potassium vanadium selenide K₃VSe₄ [I4̄3m] by GGA-PBEsol (remark: without LO-TO splitting) → maximum zone-center phonon frequency (no LO-TO splitting) 359 cm^-1
NiAgCu3 [Imm2], +1.5% biaxial strain in the (001) plane by r²SCAN (remark: without LO-TO splitting) → maximum zone-center phonon frequency (no LO-TO splitting) 249 cm^-1
SbNbO4 [Cmc21], +0.8% biaxial strain in the (001) plane by r²SCAN (remark: without LO-TO splitting) → maximum zone-center phonon frequency (no LO-TO splitting) 880 cm^-1
disilicon dinitride oxide [Cmc2₁], [001]–[100] shear strain: +1.12% by GGA-PBEsol (remark: without LO-TO splitting) → maximum zone-center phonon frequency (no LO-TO splitting) 1053 cm^-1